{"formula": "tetragonal LaYPd5Ga2", "sg": "P4/mmm, tetragonal", "xc": "DFT-r2SCAN", "principal EFG component Vzz at the Ga site [×10²¹ V/m²]": 0.43, "electric field gradient asymmetry η at the gallium nucleus": 0.00, "Ga NQCC (absolute value) [MHz]": 1.79, "highest NQR transition frequency for Ga [MHz]": 0.893}
{"formula": "tetragonal Ta4CoNi", "sg": "P4/mcc, tetragonal", "xc": "DFT-r2SCAN", "principal EFG component Vzz at the Ta site [×10²¹ V/m²]": 9.49, "electric field gradient asymmetry η at the tantalum nucleus": 0.73, "Ta NQCC (absolute value) [MHz]": 727, "highest NQR transition frequency for Ta [MHz]": 147, "principal EFG component Vzz at the Co site [×10²¹ V/m²]": 0.81, "electric field gradient asymmetry η at the cobalt nucleus": 0.00}
{"formula": "monoclinic Na2CaMg(PO4)2", "sg": "P21/c, monoclinic", "xc": "DFT-r2SCAN", "principal EFG component Vzz at the Ca site [×10²¹ V/m²]": -1.91, "electric field gradient asymmetry η at the calcium nucleus": 0.53, "Ca NQCC (absolute value) [MHz]": 1.88, "highest NQR transition frequency for Ca [MHz]": 0.392, "principal EFG component Vzz at the Mg site [×10²¹ V/m²]": -0.78, "electric field gradient asymmetry η at the magnesium nucleus": 0.22}
{"formula": "triclinic KAg2(SeO3)2", "sg": "P-1, triclinic", "xc": "DFT-r2SCAN", "principal EFG component Vzz at the K site [×10²¹ V/m²]": -3.09, "electric field gradient asymmetry η at the potassium nucleus": 0.93, "K NQCC (absolute value) [MHz]": 4.51, "highest NQR transition frequency for K [MHz]": 2.56, "principal EFG component Vzz at the Ag site [×10²¹ V/m²]": -3.86, "electric field gradient asymmetry η at the silver nucleus": 0.64}
{"formula": "rhombohedral Sc2GeTe", "sg": "R-3m, rhombohedral", "xc": "DFT-r2SCAN", "principal EFG component Vzz at the Sc site [×10²¹ V/m²]": 0.21, "electric field gradient asymmetry η at the scandium nucleus": 0.00, "Sc NQCC (absolute value) [MHz]": 1.14, "highest NQR transition frequency for Sc [MHz]": 0.244, "principal EFG component Vzz at the Ge site [×10²¹ V/m²]": 0.16, "electric field gradient asymmetry η at the germanium nucleus": 0.00}
{"formula": "orthorhombic Ti6InAl5", "sg": "Immm, orthorhombic", "xc": "DFT-r2SCAN", "principal EFG component Vzz at the In site [×10²¹ V/m²]": -11.3, "electric field gradient asymmetry η at the indium nucleus": 0.01, "In NQCC (absolute value) [MHz]": 211, "highest NQR transition frequency for In [MHz]": 35.1}
{"formula": "Pt3Sn2Ge2", "sg": "C2/m", "xc": "DFT-r2SCAN", "principal EFG component Vzz at the Sn site [×10²¹ V/m²]": -9.29, "electric field gradient asymmetry η at the tin nucleus": 0.40, "principal EFG component Vzz at the Ge site [×10²¹ V/m²]": 14.1, "electric field gradient asymmetry η at the germanium nucleus": 0.01, "Ge NQCC (absolute value) [MHz]": 67.0, "highest NQR transition frequency for Ge [MHz]": 11.2}
{"formula": "Sr2Ta2O5N", "sg": "P4/mmm", "xc": "DFT-r2SCAN", "principal EFG component Vzz at the Ta site [×10²¹ V/m²]": -14.2, "electric field gradient asymmetry η at the tantalum nucleus": 0.00, "Ta NQCC (absolute value) [MHz]": 1086, "highest NQR transition frequency for Ta [MHz]": 233, "principal EFG component Vzz at the N site [×10²¹ V/m²]": -3.45, "electric field gradient asymmetry η at the nitrogen nucleus": 0.00}
{"formula": "HfZnGe", "sg": "I4/mmm", "xc": "DFT-r2SCAN", "principal EFG component Vzz at the Hf site [×10²¹ V/m²]": -1.05, "electric field gradient asymmetry η at the hafnium nucleus": 0.00, "Hf NQCC (absolute value) [MHz]": 85.7, "highest NQR transition frequency for Hf [MHz]": 18.4, "principal EFG component Vzz at the Zn site [×10²¹ V/m²]": 2.72, "electric field gradient asymmetry η at the zinc nucleus": 0.29}
{"formula": "tetragonal Sr2Au3Zn4Ga", "sg": "P-4m2, tetragonal", "xc": "DFT-r2SCAN", "principal EFG component Vzz at the Sr site [×10²¹ V/m²]": 2.05, "electric field gradient asymmetry η at the strontium nucleus": 0.30, "Sr NQCC (absolute value) [MHz]": 15.1, "highest NQR transition frequency for Sr [MHz]": 2.50, "principal EFG component Vzz at the Ga site [×10²¹ V/m²]": -5.28, "electric field gradient asymmetry η at the gallium nucleus": 0.00}
{"formula": "orthorhombic LaFe4Al", "sg": "Cmmm, orthorhombic", "xc": "DFT-r2SCAN", "principal EFG component Vzz at the La site [×10²¹ V/m²]": 9.97, "electric field gradient asymmetry η at the lanthanum nucleus": 0.32, "La NQCC (absolute value) [MHz]": 49.7, "highest NQR transition frequency for La [MHz]": 10.5, "principal EFG component Vzz at the Al site [×10²¹ V/m²]": 1.74, "electric field gradient asymmetry η at the aluminum nucleus": 0.25}
{"formula": "orthorhombic Ba2NiRhSn4", "sg": "Amm2, orthorhombic", "xc": "DFT-r2SCAN", "principal EFG component Vzz at the Ni site [×10²¹ V/m²]": 1.50, "electric field gradient asymmetry η at the nickel nucleus": 0.07, "Ni NQCC (absolute value) [MHz]": 5.89, "highest NQR transition frequency for Ni [MHz]": 2.95, "principal EFG component Vzz at the Rh site [×10²¹ V/m²]": -3.12, "electric field gradient asymmetry η at the rhodium nucleus": 0.13}
{"formula": "rhombohedral Ca4HfNb3N8", "sg": "R-3m, rhombohedral", "xc": "DFT-r2SCAN", "principal EFG component Vzz at the Hf site [×10²¹ V/m²]": 2.13, "electric field gradient asymmetry η at the hafnium nucleus": 0.00, "Hf NQCC (absolute value) [MHz]": 173, "highest NQR transition frequency for Hf [MHz]": 37.1, "principal EFG component Vzz at the Nb site [×10²¹ V/m²]": 2.14, "electric field gradient asymmetry η at the niobium nucleus": 0.59}
{"formula": "orthorhombic Gd2YCuAl3Si2", "sg": "Amm2, orthorhombic", "xc": "DFT-r2SCAN", "principal EFG component Vzz at the Gd site [×10²¹ V/m²]": 5.99, "electric field gradient asymmetry η at the gadolinium nucleus": 0.35, "Gd NQCC (absolute value) [MHz]": 184, "highest NQR transition frequency for Gd [MHz]": 93.9, "principal EFG component Vzz at the Y site [×10²¹ V/m²]": 2.71, "electric field gradient asymmetry η at the yttrium nucleus": 0.56}
{"formula": "tetragonal SrYS2", "sg": "P4/mmm, tetragonal", "xc": "DFT-r2SCAN", "principal EFG component Vzz at the Sr site [×10²¹ V/m²]": 0.53, "electric field gradient asymmetry η at the strontium nucleus": 0.00, "Sr NQCC (absolute value) [MHz]": 3.92, "highest NQR transition frequency for Sr [MHz]": 0.653, "principal EFG component Vzz at the Y site [×10²¹ V/m²]": -0.06, "electric field gradient asymmetry η at the yttrium nucleus": 0.00}
{"formula": "rhombohedral Pd2ZrAl", "sg": "R-3m, rhombohedral", "xc": "DFT-r2SCAN", "principal EFG component Vzz at the Pd site [×10²¹ V/m²]": 3.92, "electric field gradient asymmetry η at the palladium nucleus": 0.00, "Pd NQCC (absolute value) [MHz]": 62.6, "highest NQR transition frequency for Pd [MHz]": 18.8, "principal EFG component Vzz at the Zr site [×10²¹ V/m²]": -4.08, "electric field gradient asymmetry η at the zirconium nucleus": 0.00}